surface-hydroxylated m-ZrO₂(1̄11) (4.5 OH_br/nm²), C atom (in C4H12N2Zr; bonded to 3 H and N; one of 4 alike) of the adsorbed product of the step O-H* + O-Zr(NMe2)3* → (O)2Zr(NMe2)2* + HNMe2 (earlier: Zr(NMe2)4 binds at O-H and loses NMe2 as HNMe2), coverage 0.75 per nm² | HSE06 ΔSCF on r2SCAN+rVV10 geometries (remark: not checked against measurements; the product may have lower forms) | shift in C 1s binding energy from C bonded to 3 H and N in gas-phase Zr(NMe2)4 (mean over 8 atoms) -0.82 eV
fluorinated monoclinic HfO2(-111), with 18.3 F per nm², C atom (bonded to 2 H, O and C; C-O 1.46 Å, C-C 1.50 Å) of intact adsorbed Si(OEt)4, coverage 0.76 per nm² | PBEsol ΔSCF on r2SCAN+rVV10 geometries (remark: not checked against measurements; the surface is metastable, as it has a lower form; a bond of the surface opens) | C 1s CLS relative to the free Si(OEt)4 molecule, C bound to 2 H, O and C 0.81 eV